formula, space group, system, theory, atomic volume [A^3/atom]
Sc5SeS4, R-3m, -, GGA-PBEsol, 17.5
TiZrThO6, Cm, uniaxial strain ∥ [100]: -0.8%, HSE06, 13.7